* WPtNi (I4mm), (100) slab, t_film = 5.4 Å: MACE-MPA-0 (machine-learned potential) surface energy 2.20 J/m²
* SmTlTe2 (R-3m): MACE-MPA-0 (machine-learned potential) energy of formation -1.11 eV per atom